Simulation summary

Sn2Ge2S4TeSe3, sheet, -0.8% biaxial strain in its plane by DFT (LDA) → energy relative to the unstrained cell 1.620 meV/atom, mean in-plane stress, positive in tension -0.806 N/m
monoclinic Ga$_{7}$AlP$_{3}$As$_{5}$ (#8), ε_[001] = +1.5%, uniaxial by PET-OMAD-S (machine-learned potential) → energy relative to the unstrained cell 1.601 meV/atom, uniaxial stress, positive in tension 1.568 GPa
monoclinic Mo$_{5}$Ag (#10), ε_[001] = -2%, uniaxial by MACE-MPA-0 (machine-learned potential) → energy relative to the unstrained cell 4.014 meV/atom, uniaxial stress, positive in tension -3.994 GPa
orthorhombic MgZnO$_{2}$ (#26), ε_[100] = +3%, uniaxial by AM05 → energy relative to the unstrained cell 3.550 meV/atom, uniaxial stress, positive in tension 3.120 GPa
cubic Ag$_{2}$NiSn (#216), ε_[001] = -1%, uniaxial by PET-MAD-S 1.6 (machine-learned potential) → energy relative to the unstrained cell 0.007 meV/atom, uniaxial stress, positive in tension -0.006 GPa
tetragonal MnFe$_{3}$Ni$_{4}$ (#139), ε_[001] = +0.5%, uniaxial by MACE-MPA-0 (machine-learned potential) → energy relative to the unstrained cell 0.209 meV/atom, uniaxial stress, positive in tension 1.179 GPa
cubic perovskite KNbO$_{3}$, (110) biaxial strain, ε = -2.25% by SevenNet-0+D3(BJ) (machine-learned potential) → energy relative to the unstrained cell 14.83 meV/atom, mean in-plane stress, positive in tension -8.349 GPa
cubic perovskite KMgF$_{3}$ (#221), +1% biaxial (110) strain at constant perpendicular cell length by DFT-PBE → energy relative to the unstrained cell 0.821 meV/atom, mean in-plane stress, positive in tension 1.569 GPa
trigonal SnSi$_{7}$C$_{8}$ (#156), ε_[0001] = -2%, uniaxial by PBE+D3 → energy relative to the unstrained cell 7.129 meV/atom, uniaxial stress, positive in tension -10.37 GPa
WMo3S2Se6 (Cm), -4.5% biaxial strain in the (100) plane, other dimensions held by PET-MAD-S 1.6+D3(BJ) (machine-learned potential) → energy relative to the unstrained cell 60.23 meV/atom, mean in-plane stress, positive in tension -11.32 GPa
ZrTe5, sheet, +0.75% biaxial strain in its plane by DFT-PBE → energy relative to the unstrained cell 0.892 meV/atom, mean in-plane stress, positive in tension 0.480 N/m
InS, 2D sheet, biaxial strain ε$_{∥}$ = -1% by CHGNet 0.3.0 (machine-learned potential) → energy relative to the unstrained cell 0.581 meV/atom, mean in-plane stress, positive in tension -0.173 N/m
InTl2GaSe4 (P2/m), +0.5% biaxial strain in the (001) plane by PET-OMAD-S (machine-learned potential) → energy relative to the unstrained cell 0.331 meV/atom, mean in-plane stress, positive in tension 0.420 GPa
delafossite CuAlO$_{2}$ (#166), (0001) biaxial strain, ε = +0.8% by PET-OMat-S (machine-learned potential) → energy relative to the unstrained cell 1.281 meV/atom, mean in-plane stress, positive in tension 2.460 GPa
orthorhombic Ga$_{2}$AlPAs$_{2}$ (#44), (001) biaxial strain, ε = +1% by PET-OMat-S (machine-learned potential) → energy relative to the unstrained cell 1.542 meV/atom, mean in-plane stress, positive in tension 1.074 GPa
hexagonal GaN, +3% biaxial (0001) strain at constant perpendicular cell length by GFN1-xTB (tight binding) → energy relative to the unstrained cell 16.09 meV/atom, mean in-plane stress, positive in tension 6.144 GPa
Cs6OCl4 (R-3c), +1.6% uniaxial strain along [11-20], other dimensions held by PET-OMAD-S (machine-learned potential) → energy relative to the unstrained cell 0.593 meV/atom, uniaxial stress, positive in tension 0.310 GPa
orthorhombic Y$_{3}$ScIn$_{2}$N$_{6}$ (#47), (001) biaxial strain, ε = +3% by DFT-PBEsol → energy relative to the unstrained cell 26.26 meV/atom, mean in-plane stress, positive in tension 10.33 GPa
hexagonal Y$_{10}$Ge$_{3}$Si$_{3}$ (#189), ε_[0001] = -1.5%, uniaxial by PET-OMAD-S (machine-learned potential) → energy relative to the unstrained cell 1.626 meV/atom, uniaxial stress, positive in tension -1.440 GPa
orthorhombic SnSi$_{3}$O$_{8}$ (#47), (001) biaxial strain, ε = +2% by CHGNet 0.3.0 (machine-learned potential) → energy relative to the unstrained cell 15.71 meV/atom, mean in-plane stress, positive in tension 13.41 GPa
pyrochlore Lu$_{2}$Ti$_{2}$O$_{7}$, -3% biaxial (001) strain at constant perpendicular cell length by MACE-MPA-0 (machine-learned potential) → energy relative to the unstrained cell 32.77 meV/atom, mean in-plane stress, positive in tension -16.25 GPa
tetragonal Ge$_{2}$CO$_{2}$ (#119), (001) biaxial strain, ε = -0.5% by PBE+D3 → energy relative to the unstrained cell 0.522 meV/atom, mean in-plane stress, positive in tension -1.384 GPa
Ca5CdO6 (Cm), +0.75% uniaxial strain along [100] by DFT-PBEsol → energy relative to the unstrained cell 0.333 meV/atom, uniaxial stress, positive in tension 0.908 GPa
Al7P3As2Sb2 (R3m), -4.5% biaxial strain in the (0001) plane by DFT-PBEsol → energy relative to the unstrained cell 44.61 meV/atom, mean in-plane stress, positive in tension -6.884 GPa
beta-Li$_{3}$PO$_{4}$ (#31), +2.4% [001] uniaxial strain, lateral dimensions fixed by MACE-MPA-0 (machine-learned potential) → energy relative to the unstrained cell 2.373 meV/atom, uniaxial stress, positive in tension 3.037 GPa
wurtzite ZnO (#186), (0001) biaxial strain, ε = +1.5% by DFT-PBEsol → energy relative to the unstrained cell 2.841 meV/atom, mean in-plane stress, positive in tension 3.148 GPa
Mn7FeNi8 (Fmmm), +0.5% uniaxial strain along [100] by PET-OMat-S (machine-learned potential) (remark: doubtful) → energy relative to the unstrained cell 0.025 meV/atom, uniaxial stress, positive in tension 0.138 GPa
orthorhombic Ta$_{2}$NbN$_{3}$ (#44), -2.25% [010] uniaxial strain, lateral dimensions fixed by PET-MAD-S 1.6 (machine-learned potential) → energy relative to the unstrained cell 12.15 meV/atom, uniaxial stress, positive in tension -16.65 GPa
LiBi (P4/mmm), +2.4% uniaxial strain along [100] by MACE-MPA-0 (machine-learned potential) → energy relative to the unstrained cell 2.798 meV/atom, uniaxial stress, positive in tension 1.491 GPa
Ce2BiO2 (I4/mmm), +3% biaxial strain in the (100) plane by PET-OMat-S (machine-learned potential) → energy relative to the unstrained cell 13.54 meV/atom, mean in-plane stress, positive in tension 3.076 GPa
monoclinic Li$_{2}$NiZrO$_{4}$ (#12), ε_[010] = -1.6%, uniaxial by rigid-ion Morse (force field) → energy relative to the unstrained cell 2.120 meV/atom, uniaxial stress, positive in tension -4.213 GPa
shandite-type Co$_{3}$Sn$_{2}$S$_{2}$, (10$\bar{1}$0) biaxial strain, ε = +4.5% by MACE-MPA-0 (machine-learned potential) → energy relative to the unstrained cell 33.12 meV/atom, mean in-plane stress, positive in tension 6.666 GPa